Simulation summary

formula; symmetry; system; measured; method; remark; result
Cr1 Pt1 Rh6; P4/mmm; -; -; MS-PBEl; -; V/N 14 Å3/atom
Cu2 Fe5 V1; I4/mmm; -; -; PBEsol+SOC; doubtful; "N(E) within ~0.2 eV of E_F 0.998 states/eV per atom; max. atomic spin moment m_s 2.260 μB; maximum magnitude of the site-projected orbital moment 0.057 μB"
Ag3 Au2; I4/mmm; -; -; PBEsol; -; "N(E) within ~0.2 eV of E_F 0.286 states/eV per atom; E − E(R3̄m) -9.81 meV/atom"
Bi1 Pt1 S1; P2₁3; -; -; BEEF-vdW; without LO-TO splitting; top zone-centre optical mode 235 cm⁻¹
As1 Ga2 O7 P1 Sr1; R3; -; -; PBEsol; -; calculated bandgap energy 3.6 eV
Cl6 Cu1 In1 Ti1; P312; -; -; PBEsol; -; calculated bandgap energy 0.2 eV
Nb4PbC2; R-3m; -; -; PBEsol; -; enthalpy of formation -0.4 eV/atom
Cd1 Ni2 Sc3; P4/mmm; -; -; LDA; -; enthalpy of formation -0.5 eV/atom
La; Im3̄m; -; -; PBEsol; -; "N(E) within ~0.2 eV of E_F 2.806 states/eV per atom; Fermi velocity averaged over the Fermi surface 3.171 10⁵ m/s"
As1 Hf2 Mg2 Sb1; Cmcm; -; -; r2SCAN; -; "unit cell dimension a 5.990 Å; cell length b 14.43 Å; unit cell dimension c 5.987 Å; ρ 7.732 g/cm3; average nearest-neighbor distance ⟨d_NN⟩ 2.821 Å; distance from magnesium to the closest atom in its first coordination shell 2.782 Å"
C12H4I4O2S4; P-1; -0.5% biaxial strain in the (100) plane; -; optPBE-vdW; -; "E_strained − E_unstrained 0.173 meV/atom; mean in-plane stress σ_∥ (positive = tensile) -0.142 GPa"
Al1 Co1 Cu1 Ti1; F4̄3m; -; -; HSE06; -; enthalpy of formation -0.3 eV/atom
Cs1 In1 Mo2 O8; P3̄m1; -1.2% uniaxial strain along [11-20]; -; PBEsol; doubtful; electron band mass 2.48 m_e
Al1 Co8; I4/mmm; no spin; -; mBEEF; -; N(E) within ~0.4 eV of E_F 1.743 states/eV per atom
θ-TaN; P-6m2; -2.4% biaxial strain in the (10-10) plane; unstrained TaN (ε, hexagonal, P-62m): band gap 0 eV (a metal, no gap); vdW-DF3-opt2; -; calculated bandgap energy 0.0 eV
Au1 Ni1 Pd1 Zn3; I4/mmm; +1.5% biaxial strain in the (110) plane; -; r2SCAN; -; "N(E) within ~0.4 eV of E_F 0.302 states/eV per atom; E_strained − E_unstrained 3.396 meV/atom; mean in-plane stress σ_∥ (positive = tensile) 2.960 GPa"